Computed values

Formula	Symmetry	Case	Theory	Remark	Result
cubic Ba$_{4}$O$_{3}$	P-43m	hole trapped by its own lattice distortion	r²SCAN+rVV10	no self-trapped carrier was found	polaron binding energy 0.00 eV
YBiSe3	P21/m	F on Se's site, site 2e at 0.98 0.25 0.66	r²SCAN+rVV10 with HSE06 band edges	further charges may be stable	zero-phonon line for hole capture in charge state 0 1.48 eV; relaxation energy E$_{rel}$ (hole capture, initial charge 0) 0.68 eV; average phonon energy for hole capture in charge state 0 14 meV; Huang–Rhys factor (lower bound) for hole capture in the 0 charge state 50.1; crossing-point barrier for nonradiative multiphonon hole capture by the center in charge state 0 0.23 eV; luminescence peak if a centre of charge 0 captures a hole radiatively 0.80 eV
trigonal Ba$_{6}$Ru$_{3}$O$_{14}$	P3	(0001) slab, top layer 3 O, then Ru	r²SCAN	-	workfunction 3.27 eV
orthorhombic Ba$_{2}$OSe	Pmn2$_{1}$	oxygen monovacancy (VO)	HSE06	further charges may be stable	(+1/+2) defect level above the top of the valence band 1.31 eV; (+1/+2) defect level below the bottom of the conduction band 1.59 eV; (0/+1) defect level above the top of the valence band 2.39 eV; (0/+1) defect level below the bottom of the conduction band 0.51 eV